TASK on r²SCAN geometries gives MgZnO2 in space group Pmc2₁ doped to 1.3×10²¹ cm⁻³ with W on the Mg sublattice (6.25% of sites) (ordered-alloy crystal, periodically repeated neutral dopant, fixed undoped r2SCAN cell, mirror-only (m) site, no spin–orbit coupling) (remark: not checked against measurements; another form is close in energy, and other methods may prefer it) a calculated mean energy of the 2nd-lowest spin-majority impurity band within the band gap above the VB edge of 2.89 eV, a calculated second-lowest majority-spin in-gap impurity band bottom above the VBM of 2.89 eV, a calculated maximum energy of the second-lowest majority-spin in-gap impurity band above the VBM of 2.90 eV, an occupation of the second-lowest majority-spin in-gap impurity band of 100 %, a fraction of the second-lowest majority-spin impurity band in the gap localized on W of 70 % and a percentage of the second-lowest-energy majority-spin dopant-induced gap band residing on atoms next to tungsten of 22 %. r2SCAN predicts that Ta-doped Zn2SnO4 (P4122), 12.5% Ta_Zn, 3.1×10²¹ cm⁻³ (periodic supercell, dopant charge state q = 0, site next to 6 O, undoped r2SCAN cell parameters, site point group 1, SOC not included) (remark: not checked against measurements; its carriers are neither clearly free nor bound) has a calculated mean energy of the 2nd-lowest spin-majority impurity band within the band gap above the VB edge of 1.82 eV, a calculated second-lowest majority-spin in-gap impurity band bottom above the VBM of 1.05 eV, a calculated maximum energy of the second-lowest majority-spin in-gap impurity band above the VBM of 2.17 eV, an occupation of the second-lowest majority-spin in-gap impurity band of 100 %, a fraction of the second-lowest majority-spin impurity band in the gap localized on Ta of 8 % and a percentage of the second-lowest-energy majority-spin dopant-induced gap band residing on atoms next to tantalum of 41 %. LAK on r²SCAN geometries predicts that 3C-SiC (F-43m) with Cd on 3.12% of the C sites (1.5×10²¹ cm⁻³) (periodic array of neutral dopants, at the undoped r2SCAN lattice, no spin-orbit coupling) (remark: not checked against measurements; its carriers are neither clearly free nor bound) has a calculated mean energy of the 2nd-lowest spin-majority impurity band within the band gap above the VB edge of 2.00 eV, a calculated second-lowest majority-spin in-gap impurity band bottom above the VBM of 1.88 eV, a calculated maximum energy of the second-lowest majority-spin in-gap impurity band above the VBM of 2.24 eV, an occupation of the second-lowest majority-spin in-gap impurity band of 100 %, a fraction of the second-lowest majority-spin impurity band in the gap localized on Cd of 29 % and a percentage of the second-lowest-energy majority-spin dopant-induced gap band residing on atoms next to cadmium of 27 %. LAK on r²SCAN geometries predicts that rutile GeO2 (P42/mnm) with Mo/(Mo+Ge) = 6.25% (2.2×10²¹ cm⁻³) (periodically repeated neutral dopants, lattice constants fixed at the undoped r2SCAN values, no SOC) (remark: not checked against measurements) has a calculated mean energy of the 2nd-lowest spin-majority impurity band within the band gap above the VB edge of 1.97 eV, a calculated second-lowest majority-spin in-gap impurity band bottom above the VBM of 1.90 eV, a calculated maximum energy of the second-lowest majority-spin in-gap impurity band above the VBM of 2.04 eV, an occupation of the second-lowest majority-spin in-gap impurity band of 100 %, a fraction of the second-lowest majority-spin impurity band in the gap localized on Mo of 70 % and a percentage of the second-lowest-energy majority-spin dopant-induced gap band residing on atoms next to molybdenum of 22 %. TASK on r²SCAN geometries gives cubic BN (F-43m) with a 3.12% Ge fraction on the N sublattice (2.7×10²¹ cm⁻³) (periodic doping, neutral charge state, lattice vectors held at pristine r2SCAN values, 3m symmetry at the dopant, SOC off) (remark: not checked against measurements; another form is close in energy, and other methods may prefer it) a calculated mean energy of the 2nd-lowest spin-majority impurity band within the band gap above the VB edge of 2.06 eV, a calculated second-lowest majority-spin in-gap impurity band bottom above the VBM of 1.89 eV, a calculated maximum energy of the second-lowest majority-spin in-gap impurity band above the VBM of 2.29 eV, an occupation of the second-lowest majority-spin in-gap impurity band of 100 %, a fraction of the second-lowest majority-spin impurity band in the gap localized on Ge of 33 % and a percentage of the second-lowest-energy majority-spin dopant-induced gap band residing on atoms next to germanium of 26 %. LAK on r²SCAN geometries predicts that InAlP2 (P-4m2) with C on 6.25% of the In sites (6.8×10²⁰ cm⁻³) (ordered alloy, periodic array of neutral dopants, at the undoped r2SCAN lattice, site symmetry m, no spin-orbit coupling) (remark: not checked against measurements; another form is close in energy, and other methods may prefer it) has a calculated mean energy of the 2nd-lowest spin-majority impurity band within the band gap above the VB edge of 2.16 eV, a calculated second-lowest majority-spin in-gap impurity band bottom above the VBM of 1.98 eV, a calculated maximum energy of the second-lowest majority-spin in-gap impurity band above the VBM of 2.24 eV, an occupation of the second-lowest majority-spin in-gap impurity band of 0.0 %, a fraction of the second-lowest majority-spin impurity band in the gap localized on C of 13 % and a percentage of the second-lowest-energy majority-spin dopant-induced gap band residing on atoms next to carbon of 29 %. TASK on r²SCAN geometries gives β-Ga2O3 (C2/m) with V on 1.67% of the Ga sites (6.3×10²⁰ cm⁻³) (periodic array of neutral dopants, site beside 6 O, at the undoped r2SCAN lattice, no spin-orbit coupling) (remark: not checked against measurements) a calculated mean energy of the 2nd-lowest spin-majority impurity band within the band gap above the VB edge of 2.64 eV, a calculated second-lowest majority-spin in-gap impurity band bottom above the VBM of 2.64 eV, a calculated maximum energy of the second-lowest majority-spin in-gap impurity band above the VBM of 2.65 eV, an occupation of the second-lowest majority-spin in-gap impurity band of 100 %, a fraction of the second-lowest majority-spin impurity band in the gap localized on V of 86 % and a percentage of the second-lowest-energy majority-spin dopant-induced gap band residing on atoms next to vanadium of 9 %.